MS2 run on Ti2NbCo8Cu in #25, +2% biaxial strain in the (001) plane finished: density of states within about 0.4 eV of the Fermi level = 1.285 states/eV per atom
DFT (r2SCAN) run on WMo2VS8 in #156, +3% biaxial strain in the (0001) plane finished: density of states within about 0.4 eV of the Fermi level = 0.110 states/eV per atom, spin polarisation near the Fermi level = -27.92 %, largest spin moment on one atom = 0.971 μB
DFT (PBE) run on CaFe2S4 in #141, at 9 GPa (remark: doubtful: the average over energy may be far from the value at the Fermi level itself, and can even change the other way) finished: density of states within about 0.4 eV of the Fermi level = 0.516 states/eV per atom
revPBE run on Ti2HfCN2 in #156 finished: density of states within about 0.4 eV of the Fermi level = 0.341 states/eV per atom
optB88-vdW run on ReSSe in #156 finished: density of states within about 0.4 eV of the Fermi level = 0.728 states/eV per atom
LAK run on ScB12 in #225, -2.25% biaxial strain in the (110) plane finished: density of states within about 0.4 eV of the Fermi level = 0.073 states/eV per atom, energy relative to the unstrained cell = 15.58 meV/atom, mean in-plane stress, positive in tension = -14.25 GPa
DFT (PBEsol) run on CaMgPt6O8 in #200 finished: density of states within about 0.4 eV of the Fermi level = 0.222 states/eV per atom
DFT (LDA) run on NbSiO4 in #3 (remark: doubtful) finished: density of states within about 0.4 eV of the Fermi level = 0.359 states/eV per atom